First-principles data

When a neutral Cd-on-Sc antisite (site 2 of 2) in Sc6CdIn (P-6m2) (24-atom cell) is calculated with PBEsol (remark: doubtful), the density of electronic states g(E) within roughly 0.4 eV on either side of the Fermi level is 1.304 states/eV per atom.

We ran PBEsol on the (11-20) surface plane of ordered Sn0.2Ge0.8Se0.2Te0.8 (R3m, no. 160) (thickness t = 8.4 Å) and found that its ionisation energy is 4.6 eV.

When the (100) surface plane of HfO2 (Pca21, no. 29) (thickness t = 5.2 Å) is calculated with PBEsol, the ionisation energy is 7.4 eV.

When a neutral Se-on-Zn antisite in MgZnSe2 (P3m1) (under -0.8% of biaxial strain in the (0001) plane, 36-atom cell, from the pure elements) is calculated with PBE (remark: doubtful: it includes the strain energy of another functional's geometry), the formation energy is 3.1 eV.

When Ga2Al3P2As3 (Imm2) is calculated with PBE+D3(BJ), the calculated energy band gap is 1.4 eV.

When a neutral vacant aluminum site in AlGaO3 (R-3, no. 148) (vs. pure elements, 40 atoms/cell) is calculated with PBE (remark: doubtful: it includes the strain energy of another functional's geometry), the formation energy is 12.2 eV.

When a lead-on-titanium substitution in a sheet of Cl3Ti (sublattice concentration 1/8) is calculated with PBE, the net spin magnetisation per cell is 6 μB and the maximum local spin moment is 0.767 μB.

We ran r2SCAN on an arsenic-on-selenium substitution in ordered Mg0.5Zn0.5S0.75Se0.25 (P3m1, no. 156) (sublattice concentration 1/4) (remark: doubtful: the moment doesn't fit the electron count, so bands are partly filled on this k-mesh) and found that its net spin magnetisation per cell is 0.556 μB and its maximum local spin moment is 0.132 μB.

We ran MACE-MPA-0 (machine-learned potential) on a neutral vacant tellurium site in hexagonal TeZn (P63mc, no. 186) (36-atom cell, Te-rich growth conditions) and found that its formation energy is 3.1 eV.

We ran MACE-MPA-0 (machine-learned potential) on the (110) surface of Sc2InGaN4 (P4/mmm) (9.0 Å film) and found that its surface energy is 0.9 J/m^2.

When a (001) thin film of O4Sr2V (thickness ~13 Å, Ca replacing the outermost Sr atoms) is calculated with LDA, the magnetization M is 0.1 μ_B/atom.

We ran PBE+D4 on a sulfur-on-phosphorus substitution (site 2 of 3) in ordered AlP0.75As0.25 (R3m, no. 160) (sublattice concentration 1/12) (remark: doubtful) and found that its net spin magnetisation per cell is 0.330 μB and its maximum local spin moment is 0.067 μB.

When a neutral vacant boron site in B2CLaNi2 (I4/mmm, no. 139) (30-atom host supercell) is calculated with PBEsol, the density of electronic states g(E) within roughly 0.4 eV on either side of the Fermi level is 0.348 states/eV per atom.

When Hf2O8TiV (Pm, no. 6) is calculated with HSE06, the calculated E_gap (HOMO-LUMO) is 2.769 eV and the maximum local spin moment is 0.733 μB.

We ran rev-vdW-DF2 on a neutral vacant silicon site in Ru2Si2Y (I4/mmm, no. 139) (vs. pure elements, 25 atoms/cell) (remark: doubtful: it includes the strain energy of another functional's geometry) and found that its formation energy is 4.5 eV.

We ran MACE-MPA-0 (machine-learned potential) on a lanthanum-on-zirconium substitution (site 1 of 2) in C2SiZr (P3m1, no. 156) (sublattice concentration 1/8) and found that its substitution energy E_sub is 2.0 eV.